Calculated properties

r2SCAN+rVV10 predicts that the reaction OH(surface) + HCl(g) → Cl(surface) + H2O(g) on amorphous HfO2 surface with a starting OH density of 6.7 nm⁻², of which 6.7 nm⁻² has been replaced by chlorine (cell area 1.20 nm²) (remark: not checked against measurements; a rebuilt layer, which a real surface needn't reach; one patch of a glass that a learned potential made) has a cumulative average reaction energy up to this coverage, starting from zero of -0.08 eV and a mean reaction energy between 5.0 nm⁻² and this coverage of 0.42 eV.

RPBE//r2SCAN+rVV10 gives the reaction N(g) → N(surface) on initially bare Cu(110), after adsorbing 1.4 N per nm² (0.72 nm² cell) (remark: r2SCAN+rVV10 missed its lab check) a cumulative average reaction energy up to this coverage, starting from zero of -3.75 eV.

r2SCAN+rVV10 predicts that the reaction NH2(surface) + HBr(g) → Br(surface) + NH3(g) on AlN(0001), with NH2 on three in four of the top Al atoms and NH3 on the rest, after replacing 3.0 NH2 per nm² by Br (1.00 nm² cell) (remark: not checked against measurements; a rebuilt layer, which a real surface needn't reach; the polar slab has an unscreened field) has a cumulative average reaction energy up to this coverage, starting from zero of -0.88 eV and a mean reaction energy between 1.0 nm⁻² and this coverage of -0.85 eV.

RPA@PBEsol//r2SCAN+rVV10 gives the reaction O(surface) + 2 HCl(g) → 2 Cl(surface) + H2O(g) on initially bare α-Al2O3(0001), after replacing 5.1 O per nm² by 2 Cl each (1.37 nm² cell) (remark: not checked against measurements; a rebuilt layer, which a real surface needn't reach) a cumulative average reaction energy up to this coverage, starting from zero of -0.73 eV.